Calculated properties

GGA-PBEsol gives CaLaMg₄ [No. 44] (on the lattice of CaLaIn4) a density of states within about 0.2 eV of the Fermi energy of 1.117 states/eV per atom.
mBEEF predicts that MgScIrNi [No. 216] (on the lattice of MgScIrRh) has a density of states within about 0.2 eV of the Fermi energy of 0.348 states/eV per atom, an average vF of 5.138 10⁵ m/s, a spin polarization near the Fermi level of 4.03 % and a maximum local spin moment of 0.493 μ_B.
HSE06 predicts that MgPbSi₂Sb₄ [No. 82] (on the lattice of MgCdSi2Sb4) has a density of states within about 0.2 eV of the Fermi energy of 0.232 states/eV per atom.
HSE06 gives W₂PtNi [No. 25] a density of states within about 0.2 eV of the Fermi energy of 0.435 states/eV per atom and an average vF of 5.500 10⁵ m/s.
GGA-PBEsol gives La₃CoSn [No. 221] (-0.8% biaxial strain in the (111) plane) a density of states within about 0.2 eV of the Fermi energy of 0.761 states/eV per atom, a strain energy of 1.302 meV/atom and a mean in-plane stress σ∥ (positive = tensile) of -0.916 GPa.
LDA predicts that SnMn₂S₆ [No. 164] (on the lattice of TiMn2S6) has a density of states within about 0.2 eV of the Fermi energy of 0.366 states/eV per atom, a spin polarization near the Fermi level of -33.54 % and a maximum local spin moment of 2.756 μ_B.
HISS gives MoPt₂ [No. 71] a density of states within about 0.2 eV of the Fermi energy of 0.458 states/eV per atom and an average vF of 6.894 10⁵ m/s.
LDA (VWN) predicts that Sc₃PdN [No. 140] has a density of states within about 0.2 eV of the Fermi energy of 1.099 states/eV per atom.